formula  space group  system  theory  remark  electron effective mass m* [m0]
YAlO3  Imma  -  PW91  -  0.80
Mo2S3Se  C2/m  -0.8% biaxial strain parallel to (100)  DFT (LDA)  doubtful  0.53